PET-OMat-S+D3(BJ) (machine-learned potential) run on HP3-SiS2 finished: energy relative to the Ibam phase = 2.11 meV atom⁻¹
r2SCAN+D3(BJ) run on SiSe2 [No. 164] finished: energy relative to the Ibam phase = 91.23 meV atom⁻¹
rev-vdW-DF2 run on BeCl2 [No. 225] finished: energy relative to the Ibam phase = 1044 meV atom⁻¹